ωB97M-V//ωB97X-D3(BJ) predicts that gaseous GaMe3(AsH3) (name: (arsine)trimethylgallium) (remark: not checked against measurements) has a vertical ionization energy of 9.08 eV and an adiabatic ionization energy of 8.05 eV.
optB88-vdW//rev-vdW-DF2 predicts that the reaction cyclo[CH2CH2CHCHCH]* → CpH* + H* on Ni/Si-terminated NiSi(010) (axes b < a < c) (remark: not checked against measurements) has a reaction energy (each species adsorbed separately) of -0.32 eV.
B2GP-PLYP-D3(BJ)//ωB97X-D3(BJ) predicts that the gas-phase dissociation TaMe5 → TaMe4 + CH3 (remark: not checked against measurements; a structure keeps a stray imaginary mode) has a bond dissociation energy at 0 K of 2.40 eV.
PBEsol on r2SCAN+rVV10 geometries gives an isolated slab with 6 metal-atom layers built from bulk P21/c ZrO$_2$ in the ($\bar{1}$11) orientation (with 2 adsorbed H$_2$O per face in a 44 Å² surface unit cell) (remark: not checked against measurements; sensitive to the arrangement of H) a magnitude of the difference between its faces' vacuum levels of 0.00 eV.
r2SCAN + Boltzmann transport with a constant relaxation time gives rutile platinum dioxide (at the r2SCAN equilibrium geometry) (remark: this method missed its lab check on Hall coefficients for a constant mean free path; it has a gap, or nearly one, in some functional, so may be no metal; the lattice has imaginary phonons at 295 K in one or more functionals; a component's sign depends on the scattering that is assumed) an ordinary weak-field Hall coefficient at 295 K (negative if electron-like) (field along a) of -19.6 ×10⁻¹⁰ m³/C, an ordinary weak-field Hall coefficient at 295 K (negative if electron-like) (field along c) of -9.64 ×10⁻¹⁰ m³/C and an ordinary weak-field Hall coefficient at 295 K (negative if electron-like) (averaged over directions) of -16.3 ×10⁻¹⁰ m³/C.
transition-state theory on ωB97M-V//r2SCAN+rVV10 with a CCSD(T) cluster correction predicts that the reaction SiH2Cl* → SiH* + HCl(g) (elimination from an adsorbed fragment; the group's Cl leaves with one of its own H atoms) at the two atoms of one dimer (Ge-SiH2Cl and Ge-H) on otherwise hydrogen-covered germanium (001)-(2×1) surface (2.56 nm² surface cell) (remark: not checked against measurements) has a log10 of the rate constant of crossing the barrier in s⁻¹ (from the start of the path, 300 °C) of -13.8, a log10 of the rate constant of crossing the barrier in s⁻¹ (from the start of the path, 400 °C) of -9.7 and a log10 of the rate constant of crossing the barrier in s⁻¹ (from the start of the path, 500 °C) of -6.7.
r2SCAN-D4//ωB97X-D3(BJ) gives the product complex of the gas-phase protolysis Cu(iPr-amd) + HI → CuI + HiPr-amd (singlet; HiPr-amd: N,N'-diisopropylacetamidine, iPr-amd: N,N'-diisopropylacetamidinate) (remark: not checked against measurements) an enthalpy at 298 K relative to the separated reactants of -321.4 kJ/mol.
harmonic transition-state theory on RPBE//rev-vdW-DF2 gives Ir(111): cyclo[CCHCHCHCHCH]* → cyclo[CCCHCHCHCH]* + H* a log10 of the forward rate constant in s⁻¹ (200 °C) of 9.1, a log10 of the forward rate constant in s⁻¹ (300 °C) of 10.0, a log10 of the forward rate constant in s⁻¹ (400 °C) of 10.6 and a log10 of the backward rate constant in s⁻¹ (300 °C, per site at unit coverages) of 5.5.
detailed balance with unit sticking on optB88-vdW//rev-vdW-DF2 gives adsorbed C$_2$H$_4$ on Si-terminated TaSi$_2$(10$\bar{1}$2) (remark: the same calculation in rev-vdW-DF2 missed its lab check on binding energies) a log10 of the desorption rate constant in s⁻¹ (200 °C) of 7.1, a log10 of the desorption rate constant in s⁻¹ (300 °C) of 8.8 and a log10 of the desorption rate constant in s⁻¹ (400 °C) of 10.0.
a collision-limit estimate on ωB97M-V//PBE0-D3(BJ) predicts that the gas-phase reaction V(NEtMe)4 → V(NEtMe)3 + NEtMe (remark: not checked against measurements) has a log10 of an upper bound on the high-pressure rate constant in s⁻¹ (200 °C) of -9.1, a log10 of an upper bound on the high-pressure rate constant in s⁻¹ (300 °C) of -3.9 and a log10 of an upper bound on the high-pressure rate constant in s⁻¹ (400 °C) of -0.3.
ωB97M-V//ωB97X-D3(BJ) predicts that the TiCl$_2$(O$_2$CH) + Cl⁻ channel of DEA to gaseous TiCl$_3$(O$_2$CH) (remark: not checked against measurements) has a thermochemical threshold energy at 0 K of -0.58 eV.
r2SCAN-D4/SMD//B3LYP-D4 predicts that the aqueous cleavage of the Si-N bond of Si(NHSiH3)(OH)2-NHSiH3 (a cluster model of silicon nitride) by F⁻ (3 further explicit waters, etchant at 1 mol/L, associative path) (remark: this method missed its lab check; ωB97M-V's Si-N barriers are far below those from measured etch rates) has a Gibbs energy barrier at 25 °C (largest rise from the reactants or any minimum reached first) of 50.5 kJ/mol and a log10 of the Eyring rate per bond in s⁻¹ (25 °C, 1 mol/L of etchant) of 3.9.
rev-vdW-DF2 gives the band of the bend of GeH bonded to three Si (2 modes per cell) at the reacting site after the step SiH4(g) → SiH3* + H* (at neighbouring atoms of two dimers in one row (bare Ge and bare Ge)) on clean, 2×1-reconstructed (001) face of silicon (cell area 2.4 nm²) (remark: the product may have lower forms) a harmonic wavenumber (intensity-weighted mean) of 544 cm-1.
DD-r2SCAN predicts that N$_{i}$ in beta-gallium oxide (total magnetization (μB): 2 for q = +1, 1 for q = 0, metastable minimum for q = +1) (remark: the host also self-traps holes; such barriers missed their lab check, and real ones can be far lower) has a classical capture barrier from the configuration-coordinate curves (hole capture at charge 0) of 0.47 eV and a Marcus capture barrier (hole capture at charge 0) of 0.29 eV.
RPBE//rev-vdW-DF2 predicts that the reaction NH* + O* → OH* + N* on Si-terminated C49-TiSi2(021) (axes a < c < b) (remark: the barrier may be too low, as DFT didn't follow the whole path) has an activation barrier from the separately adsorbed reactants of 1.07 eV.
r2SCAN+rVV10 predicts that a 2-atom Pt cluster on bare MgO(100) (lowest heaped or upright form) has a shortest Pt-Pt distance within the cluster of 2.31 Å, a shortest distance to a surface O atom of 2.00 Å, a net Bader charge on the cluster of -0.36 e, a net Hirshfeld spin moment on the cluster of 1.8 μB and an adhesion energy against the free cluster frozen in this shape (positive if bound) of 2.58 eV.